Calculated properties

We ran r2SCAN meta-GGA on C-for-O substitution near the interface of a-SiO2 capping a-InGaZnO4 (model 2) (d_int = 6.6 Å (in a-InGaZnO4, from interface #1)) (remark: one site in one model; a metastable level in HSE06; the glass itself may hold the carrier; includes a wider rearrangement of the stack; an unsure charge correction; the same calculation in HSE06 missed its lab check) and found that its thermodynamic transition level ε(+3/+2) relative to the valence band maximum of amorphous InGaZnO4 is 0.86 eV.